Simulation summary

At the B2GP-PLYP-D3(BJ)//ωB97X-D3(BJ) level, the gas-phase ion-pair formation e⁻ + Si(OEt)3 → Si(OEt)2⁻ + OEt⁺ (rearranged) + e⁻ (remark: not checked against measurements) shows a thermochemical threshold at 0 K of 9.41 eV.

At the CCSD(T)//ωB97X-D3(BJ) level, the electron-induced fragmentation of gas-phase BeS into S⁺, a neutral beryllium atom and 2 outgoing electrons (remark: not checked against measurements) shows a thermochemical threshold at 0 K of 13.42 eV.

At the B2GP-PLYP-D3(BJ)//ωB97X-D3(BJ) level, the gas-phase dissociative ionization e⁻ + SeMe(SMe) → Se(SMe) + CH3⁺ + 2 e⁻ (remark: not checked against measurements) shows a thermochemical threshold at 0 K of 11.99 eV.

According to CCSD(T)//ωB97X-D3(BJ), the gas-phase dissociative ionization e⁻ + MoCl2Br → MoClBr⁺ + Cl + 2 e⁻ (remark: not checked against measurements) has a thermochemical threshold at 0 K of 12.43 eV.